Calculated properties

formula	symmetry	case	functional	remark	result
cubic InSe (indium monoselenide)	F-43m	-	optB88-vdW	doubtful: it includes the strain energy of another functional's geometry	energy difference ΔE with respect to the P63/mmc phase 222.4 meV per atom
monoclinic Nb2Ni2GeSi3	Pm	-	SevenNet-l3i5 (machine-learned potential)	doubtful: it relaxed to a cell whose proportions differ from the given one's by over 8%	bulk modulus K 140 GPa
monoclinic IrNi7Ge2Si6	Pm	+1% biaxial strain in the (001) plane	r²SCAN+rVV10	-	average DOS within approximately ±0.4 eV of the Fermi level 0.280 states/eV per atom
rhombohedral BiInGa2O6	R3	+1.2% shear strain between [1-100] and [0001]	GGA-PBE	-	average nearest-neighbor distance ⟨dNN⟩ 2.045 Å; shortest Ga–X distance (X in the first shell) 1.975 Å; maximum distance from Ga to its first-shell neighbors 2.130 Å
rhombohedral MnNbVO6	R3	-	PBE+U	-	net magnetization 0.2 μB per atom
NaAu2	Fd-3m	at 2.5 GPa	GGA-PBE	-	average DOS within approximately ±0.2 eV of the Fermi level 0.235 states/eV per atom; VRH shear modulus G 30.53 GPa; E_Hill 81.95 GPa; C11 114.8 GPa; C12 72.30 GPa; C44 38.92 GPa
hexagonal Mg10LiPb	P-62m	-	GGA-PBE	-	E_form 0.0 eV per atom
monoclinic Cd4SSeTe2	Pm	at 1 GPa	PW91	-	CBM effective mass 0.06 m0